First-principles data

* cation-ordered rocksalt Li₃NbO₄: DFT-r2SCAN formation energy -2.63 eV/atom
* LiBC (space group P6₃/mmc): DFT-r2SCAN κ_L along the highest-κ direction at 300 K (r2SCAN, BTE) 129.17 W/m-K
* InIr₂O₆ (space group P2₁/m): DFT-r2SCAN attenuation length at a wavelength of 30.4 nm from time-dependent DFT 11.0 nm, attenuation length at a wavelength of 58.4 nm from time-dependent DFT 7.1 nm, R(30.4 nm) from TDDFT 1.89 %, R(58.4 nm) from TDDFT 10.3 %
* Be2SnGeP4 (space group I-4): phonons at Γ and the response to a field (r2SCAN) zero-frequency dielectric constant ε(0) given to AMSET 11.3, polar phonon effective energy ħω_eff 42 meV